Fe₄Al₃ [I4/mmm] (+1.5% uniaxial strain along [001]) was studied in r2SCAN, where its net magnetization equals 1.34 μB per atom.
HfV₂S₄Se₂ [P3̄m1] (on the lattice of HfZr2S4Se2) was studied in HISS, where its net magnetization equals 0.29 μB per atom.
Within SOGGA, CaMn2O5 [Pmmn] is found to have a net magnetization of 0.00 μB per atom.
Within HISS, AgCuF₆ [P312] (+3.6% shear strain between [11-20] and [1-100]) is found to have a net magnetization of 0.00 μB per atom.